Simulation summary

Crystal; Space group; Functional; Reflectance (λ = 450 nm) [%]; Reflectance (λ = 550 nm) [%]; Reflectance (λ = 633 nm) [%]; Reflectance (λ = 650 nm) [%]
EuGaGe; P63/mmc, No. 194; r2SCAN; 44; 47; 47; 47
La4Pd3Al; Pmm2, No. 25; r2SCAN; 44; 51; 54; 55
BaInBi4; F-43m; r²SCAN+rVV10; 59; 65; 61; 63
Mg2Ag4Zn3; C2/m, No. 12; r2SCAN; 65; 57; 71; 73
Pd5Se8; F-43m, No. 216; r2SCAN; 53; 53; 57; 56
Pr2AuP2O; C2/m; r2SCAN; 36; 38; 35; 36
BaGa2As; Cm, No. 8; r²SCAN+rVV10; 48; 48; 47; 47
Y2CuSi3; P6/mmm, No. 191; r2SCAN; 42; 56; 56; 56
Hf2Pd5Pt; Pbam, No. 55; r2SCAN; 62; 62; 57; 57
La2Au2Sb; P4/mbm, No. 127; r²SCAN+rVV10; 49; 47; 57; 58
Fe2VSi; Fm-3m; r2SCAN; 61; 57; 55; 55
LaYAu4; C2/m; r2SCAN; 45; 45; 49; 50
RhAu2Zn6; C2/m; r2SCAN; 60; 57; 57; 58
Ca2InGa6; P-3m1; r2SCAN; 64; 69; 71; 71
Sc3AgN; I4/mcm, No. 140; r2SCAN; 39; 42; 40; 40
Mg6In2N; P4/mmm, No. 123; r2SCAN; 62; 66; 63; 63
TaW2; Cmcm; r2SCAN; 51; 54; 58; 59
EuZrAs2; R-3m, No. 166; r2SCAN; 34; 41; 40; 40
Ac2AgO4; I4/mmm, No. 139; r2SCAN; 9; 6; 9; 11
Y3Ni2B2N3; I4/mmm; r2SCAN; 28; 30; 30; 31
Pt7CuGe2; I4/mmm, No. 139; r2SCAN; 59; 60; 61; 61
CaScSn2; Amm2, No. 38; r2SCAN; 49; 48; 43; 42
ZrNiRhGa; I-4m2, No. 119; r2SCAN; 52; 57; 54; 53
Mn2InC; P63/mmc, No. 194; r2SCAN; 49; 51; 53; 52
SrTa2Nb2O6; P4/mmm, No. 123; r2SCAN; 37; 42; 34; 34
Zr3TiCu2; P4mm, No. 99; r2SCAN; 65; 59; 58; 59
La2Mg3Zn; R-3m, No. 166; r2SCAN; 60; 70; 67; 67
SrMgPdSn2; I-4m2; r2SCAN; 49; 44; 42; 41
LaMg8Ag4; I4/mmm, No. 139; r2SCAN; 58; 71; 70; 70
Zr5O2N; C2/c, No. 15; r2SCAN; 44; 49; 49; 50
Fe2Pd2Pt; Immm, No. 71; r2SCAN; 62; 61; 57; 57
Ni2Zn3; P4/mmm, No. 123; r2SCAN; 46; 60; 63; 64